Simulation summary

## gas-phase dissociation Ir(Me-amd)(C2H4) → Ir(Me-amd) + C2H4, Me-amd: N,N'-dimethylacetamidinato
B2GP-PLYP-D3(BJ)//ωB97X-D3(BJ) results
remark: not checked against measurements
bond dissociation energy at 0 K: 2.68 eV

## loss of AsH3 from SnCl2(AsH3) to give SnCl2 in the gas phase
B2GP-PLYP-D3(BJ)//ωB97X-D3(BJ) results
remark: not checked against measurements
bond dissociation energy at 0 K: 0.42 eV

## unimolecular decomposition of SnF4(AsH3)(g) to SnF3(AsH3)(g) and F(g)
PBE0-D3(BJ)//ωB97X-D3(BJ) results
remark: not checked against measurements
bond dissociation energy at 0 K: 4.47 eV

## loss of PF3 from Rh(PF3)3 to give Rh(PF3)2 in the gas phase
r2SCAN-D4//ωB97X-D3(BJ) results
remark: not checked against measurements
bond dissociation energy at 0 K: 1.52 eV

## the gas-phase dissociation ZrF4(OH2) → ZrF4 + H2O
PBE0-D3(BJ)//ωB97X-D3(BJ) results
remark: not checked against measurements
bond dissociation energy at 0 K: 0.65 eV

## loss of NH3 from HfCl2(NH3) to give HfCl2 in the gas phase
ωB97M-V//ωB97X-D3(BJ) results
remark: not checked against measurements; spin-contaminated
bond dissociation energy at 0 K: 0.76 eV

## gas-phase dissociation HfF4(NCMe) → HfF3(NCMe) + F, NCMe: acetonitrile
ωB97M-V//ωB97X-D3(BJ) results
remark: not checked against measurements
bond dissociation energy at 0 K: 6.59 eV

## unimolecular decomposition of FeOBr(g) to FeBr(g) and O(g)
PBE0-D3(BJ)//ωB97X-D3(BJ) results
remark: not checked against measurements; a ground state's spin is unsure
bond dissociation energy at 0 K: 4.47 eV

## loss of AsH3 from CoCl2(AsH3) to give CoCl2 in the gas phase
PBE0-D3(BJ)//ωB97X-D3(BJ) results
remark: not checked against measurements
bond dissociation energy at 0 K: 0.60 eV

## unimolecular decomposition of MoO2Br2(g) to MoO2Br(g) and Br(g)
r2SCAN-D4//ωB97X-D3(BJ) results
remark: not checked against measurements
bond dissociation energy at 0 K: 3.79 eV

## gas-phase dissociation SnCl2(NEtMe) → SnCl(NEtMe) + Cl
r2SCAN-D4//ωB97X-D3(BJ) results
remark: not checked against measurements
bond dissociation energy at 0 K: 2.46 eV

## unimolecular decomposition of MoBr(CO)3(g) to Mo(CO)3(g) and Br(g)
ωB97M-V//ωB97X-D3(BJ) results
remark: not checked against measurements
bond dissociation energy at 0 K: 3.12 eV

## gas-phase dissociation MoEtCl3 → MoCl3 + C2H5
CCSD(T)//ωB97X-D3(BJ) results
remark: not checked against measurements
bond dissociation energy at 0 K: 2.21 eV

## Mo–NH2 bond cleavage in gas-phase Mo(NH2)
CCSD(T)//ωB97X-D3(BJ) results
remark: not checked against measurements; a structure keeps a stray imaginary mode
bond dissociation energy at 0 K: 2.70 eV

## the gas-phase dissociation Hf(OMe)4(NHMe2) → Hf(OMe)3(NHMe2) + OCH3
PBE0-D3(BJ)//ωB97X-D3(BJ) results
remark: not checked against measurements
bond dissociation energy at 0 K: 4.89 eV

## the gas-phase dissociation Ni(EtCp)F → NiF + EtCp
r2SCAN-D4//ωB97X-D3(BJ) results
remark: not checked against measurements; an electronic state is unsure
bond dissociation energy at 0 K: 3.85 eV

## the gas-phase dissociation FeCp(SiH3)(CO) → FeCp(SiH3) + CO
ωB97M-V//ωB97X-D3(BJ) results
remark: not checked against measurements
bond dissociation energy at 0 K: 0.83 eV

## gas-phase dissociation InCl2(dmae) → InCl(dmae) + Cl, dmae: 2-dimethylaminoethoxo
r2SCAN-D4//ωB97X-D3(BJ) results
remark: not checked against measurements
bond dissociation energy at 0 K: 3.96 eV

## unimolecular decomposition of GaCl2(g) to GaCl(g) and Cl(g)
B2GP-PLYP-D3(BJ)//ωB97X-D3(BJ) results
remark: not checked against measurements
bond dissociation energy at 0 K: 2.01 eV

## the gas-phase dissociation PbF2 → PbF + F
B2GP-PLYP-D3(BJ)//ωB97X-D3(BJ) results
remark: not checked against measurements
bond dissociation energy at 0 K: 4.42 eV

## unimolecular decomposition of SiHCl2(g) to SiHCl(g) and Cl(g)
ωB97M-V//ωB97X-D3(BJ) results
remark: not checked against measurements
bond dissociation energy at 0 K: 3.25 eV

## the gas-phase dissociation AlH2Cl → AlHCl + H
ωB97M-V//ωB97X-D3(BJ) results
remark: not checked against measurements
bond dissociation energy at 0 K: 3.61 eV

## gas-phase dissociation MnCp → Mn + Cp
CCSD(T)//ωB97X-D3(BJ) results
remark: not checked against measurements
bond dissociation energy at 0 K: 2.53 eV

## unimolecular decomposition of SOBr(g) to SBr(g) and O(g)
B2GP-PLYP-D3(BJ)//ωB97X-D3(BJ) results
remark: not checked against measurements
bond dissociation energy at 0 K: 4.58 eV